Calculated properties

## VCu3 [#221]
rVV10 results
net magnetization: 0.75 μB/atom

## MnNi2O6 [#162]
B3LYP results
net magnetization: 0.33 μB/atom

## ScMnFeCo3 [#160]
r²SCAN results
net magnetization: 1.80 μB/atom

## MoFe2ScN [#123]
TM results
net magnetization: 0.00 μB/atom

## VWCo2Sb2 [#115]
optB86b-vdW results
net magnetization: 0.49 μB/atom

## Cr2Ge2STe3 [#160]
r²SCAN results
net magnetization: 1.00 μB/atom

## VAu7 [Fm-3m], on the lattice of VRh7
HISS results
net magnetization: 0.37 μB/atom

## Rh5Co [#123]
optB88-vdW results
net magnetization: 0.00 μB/atom